Calculated properties

Formula	Symmetry	System	Theory	net spin moment [μB/atom]
Na3MoO4	I-42m	on the lattice of Na3CrO4	r2SCAN	0.12